compound & space group & system & theory & ΔH$_{f}$ [eV atom⁻¹] \\
\hline
CaCoC & P42/mmc & no spin & r2SCAN & 0.20 \\
orthorhombic ScWRe & Imma & - & r2SCAN & -0.19 \\